Calculated properties

At the transition-state theory with Eckart tunneling on CCSD(T)//ωB97X-D3(BJ) level, the gas-phase ligand exchange Al(CH3)2Cl + SiCl(CH3)3 → Al(CH3)Cl2 + Si(CH3)4 (remark: not checked against measurements) shows a log10 of the rate constant in cm³ molecule⁻¹ s⁻¹ (100 °C, high-pressure limit) of -29.2, a log10 of the rate constant in cm³ molecule⁻¹ s⁻¹ (200 °C, high-pressure limit) of -26.3, a log10 of the rate constant in cm³ molecule⁻¹ s⁻¹ (300 °C, high-pressure limit) of -24.4 and a log10 of the rate constant in cm³ molecule⁻¹ s⁻¹ (400 °C, high-pressure limit) of -23.1.